Calculated properties

DFT (r2SCAN) run on LuY3N4 [Cmmm] finished: theoretical density = 7.21 g/cm3, formation energy ΔEcp relative to the most competing phases = 8 meV/atom, atomization energy per atom = 6.46 eV per atom
r2SCAN+rVV10 run on Hg3GeI2 [Cmce] finished: theoretical density = 7.13 g/cm3, formation energy ΔEcp relative to the most competing phases = 52 meV/atom, atomization energy per atom = 1.68 eV per atom
DFT (r2SCAN) run on Be2Si2As3P [C2] finished: theoretical density = 3.73 g/cm3, formation energy ΔEcp relative to the most competing phases = 4 meV/atom, atomization energy per atom = 3.95 eV per atom
r2SCAN+U run on W11MoO36 [Pmmm] finished: theoretical density = 6.24 g/cm3, formation energy ΔEcp relative to the most competing phases = 47 meV/atom
r2SCAN+rVV10 run on SrIr2In2 [I4/mmm] finished: theoretical density = 10.51 g/cm3, formation energy ΔEcp relative to the most competing phases = 12 meV/atom, atomization energy per atom = 4.88 eV per atom, DOS at EF = 0.39 per eV per atom
r2SCAN+rVV10 run on SrPd3Bi2 [C2/m] finished: theoretical density = 10.22 g/cm3, formation energy ΔEcp relative to the most competing phases = 4 meV/atom, atomization energy per atom = 3.95 eV per atom, DOS at EF = 0.44 per eV per atom
DFT (r2SCAN) run on Tl2SnCl6 [Fm-3m] finished: theoretical density = 4.88 g/cm3, formation energy ΔEcp relative to the most competing phases = -63 meV/atom, atomization energy per atom = 2.94 eV per atom
r2SCAN+rVV10 run on magnetoplumbite-type CaAl12O19 finished: theoretical density = 3.81 g/cm3, formation energy ΔEcp relative to the most competing phases = 5 meV/atom, atomization energy per atom = 6.53 eV per atom [experiment: density = 3.69 g/cm³ (hibonite)]
r2SCAN+rVV10 run on CuHg2GaS4 [I-4] finished: theoretical density = 6.35 g/cm3, formation energy ΔEcp relative to the most competing phases = 20 meV/atom, atomization energy per atom = 3.08 eV per atom
vdW-DF-cx run on BaMg6Zn2 [P2/m] finished: theoretical density = 3.02 g/cm3, formation energy ΔEcp relative to the most competing phases = 114 meV/atom, DOS at EF = 0.65 per eV per atom
DFT (r2SCAN) run on Mg2CdZnO4 [I-42m] finished: theoretical density = 4.71 g/cm3, formation energy ΔEcp relative to the most competing phases = 99 meV/atom, atomization energy per atom = 4.28 eV per atom
DFT (r2SCAN) run on Hg2PbSiP4 [I-4] finished: theoretical density = 6.59 g/cm3, formation energy ΔEcp relative to the most competing phases = 107 meV/atom, atomization energy per atom = 2.72 eV per atom
r2SCAN+rVV10 run on AgCuAl2S4 [I-42m] finished: theoretical density = 3.77 g/cm3, formation energy ΔEcp relative to the most competing phases = 38 meV/atom, atomization energy per atom = 4.28 eV per atom
DFT (r2SCAN) run on KCu2TaS4 [Ama2] finished: theoretical density = 4.17 g/cm3, formation energy ΔEcp relative to the most competing phases = -6 meV/atom, atomization energy per atom = 4.56 eV per atom
r2SCAN+rVV10 run on monoclinic double perovskite Sr2ScNbO6 finished: theoretical density = 5.23 g/cm3, formation energy ΔEcp relative to the most competing phases = -68 meV/atom, atomization energy per atom = 6.68 eV per atom
DFT (r2SCAN) run on CaAs2P [P-1] finished: theoretical density = 4.09 g/cm3, formation energy ΔEcp relative to the most competing phases = 5 meV/atom, atomization energy per atom = 3.50 eV per atom, DOS at EF = 0.01 per eV per atom